Q: What does r2SCAN meta-GGA give for trigonal InCdRbCl6 (space group #149) (remark: without LO-TO splitting)?
A: The highest optical phonon frequency at Γ is 268 cm-1.

Q: What does r2SCAN+D3(BJ) give for monoclinic TlCl2Br (space group #8) (P = 1.5 GPa)?
A: The lowest zone-center optical phonon frequency (negative if imaginary) is 35.63 cm-1.